Q: What does hybrid DFT (HSE06) give for an interstitial Cu atom adjacent to a substitutional Si impurity at the Hf site in monoclinic HfO2 (charge 0, spin 1/2, about C1 symmetry, nucleus: O with 1 Si at 1.64 Å and 2 Hf at 2.08 to 2.19 Å, 3.1 Å from the atom with the most spin)?
A: The smallest-magnitude principal value of the ¹⁷O hyperfine tensor is -32.0 MHz, the ¹⁷O HFC principal value Aii (second largest in magnitude) is -33.1 MHz, the largest-magnitude principal value of the ¹⁷O hyperfine tensor is -49.1 MHz and the core-polarization contribution to the ¹⁷O isotropic hyperfine coupling constant is 3.33 MHz.

Task: estimate the hybrid DFT (HSE06) result for the O self-interstitial adjacent to a substitutional Si impurity at the Al site in corundum (Al2O3) (charge 0, spin 1/2, about C1 symmetry, nucleus: O with 3 Al at 1.85 to 2.16 Å and 2 O at 1.89 to 2.08 Å, part of the defect and with the most spin) (remark: this charge is never the stable one).
Answer: smallest-magnitude principal value of the ¹⁷O hyperfine tensor 11.5 MHz, ¹⁷O HFC principal value Aii (second largest in magnitude) 11.9 MHz, largest-magnitude principal value of the ¹⁷O hyperfine tensor -246 MHz and core-polarization contribution to the ¹⁷O isotropic hyperfine coupling constant 72.3 MHz